{"compound": "cleavage of the In–O bond by aqueous H2PO4⁻ in the In(OH)2(H2O)-OIn(OH)2(H2O) cluster model of In2O3", "system": "3 further explicit waters, etchant at 1 mol/L, a path on which the metal first binds the new group", "method": "LC-ωPBE-D3(BJ)/SMD//B3LYP-D4", "remark": "this method missed its lab check; includes the metal's uptake of water; the metal may hold too few waters; forms with a further bridge, which can be much lower, were left out", "relative Gibbs energy of the pre-reactive complex (25 °C, separated reactants as zero) [kJ/mol]": -67.5, "G(TS1) − G(separated reactants) for In–O bond formation with H transfer at 25 °C [kJ/mol]": -50.1, "relative Gibbs energy ΔG of the intermediate (bond uncleaved, incoming non-water group bound to the metal, 25 °C, separated reactants as zero) [kJ/mol]": -97.7, "relative free energy of TS2 at 25 °C (In-O cleavage, separated reactants taken as zero) [kJ/mol]": -54.1, "product-complex free energy at 25 °C, referenced to the free reactants [kJ/mol]": -59.9}